Calculated properties

NbRu3Si4 (space group R3) / DFT (PBEsol) / bulk elastic modulus: 221 GPa
CdHg<sub>5</sub>Se<sub>3</sub>Te<sub>3</sub> (space group P3m1) / r2SCAN meta-GGA / ΔE<sub>f</sub>: -0.27 eV/atom